Cs$_7$AgPb$_8$ [Pa-3] (temperature: 300) was studied in Boltzmann equation in r2SCAN+rVV10, where its mean relative phonon linewidth at 300 K (BTE, r2SCAN) equals 12.60 %. Within PBEsol, Li$_4$ON$_2$ [Imm2] is found to have an incompressibility of 43 GPa.